{"formula": "Br₆NaTlZn₂", "sg": "Pmm2, No. 25", "case": "under 5 GPa pressure", "xc": "GGA-PBEsol", "mass density [g/cm^3]": 5.660, "nearest-neighbor distance averaged over all atoms [angstrom]": 2.532, "average distance from the Br site to its 2 nearest neighbors [angstrom]": 2.549}